| Compound | Symmetry | Case | Functional | Remark | Energy to raise an electron from the highest filled state to the vacuum level at the face with H [eV] |
|---|---|---|---|---|---|
| HfO2 | P2_1/c, monoclinic | cleavage through a sheet of interstitial H in the (-111) plane, baddeleyite structure, axes a < b < c, β = 100°, 4.57 H per nm² or 2 per primitive cell of the plane, neutral cell, cut between atomic planes 0.67 Å apart, with O outermost on both sides, with H on the relaxed surface after cleaving | r²SCAN | may be a surface state | 6.45 |